We ran PBEsol on CoZr$_4$N$_5$ [I4/m, No. 87] (antiferromagnetic order between adjacent (110) planes) and found that its N(E) within ~0.4 eV of E$_F$ is 0.351 states/eV per atom, its maximum local spin moment is 2.016 Bohr magnetons and its energy difference ΔE relative to the calculation started from ferromagnetic (FM) order is 29.55 meV per Co atom.
We ran HSE06 on Sc$_6$SnGeS$_4$ [C2/m, No. 12] (-1% [010] uniaxial strain) and found that its N(E) within ~0.4 eV of E$_F$ is 0.402 states/eV per atom.
We ran r2SCAN on ScCoBC [Pmm2, No. 25] and found that its N(E) within ~0.4 eV of E$_F$ is 0.509 states/eV per atom.
We ran r2SCAN on VFeCoGa [P42/mmc] and found that its N(E) within ~0.4 eV of E$_F$ is 0.382 states/eV per atom, its spin polarization around the Fermi energy is 78.79 % and its maximum local spin moment is 1.079 Bohr magnetons.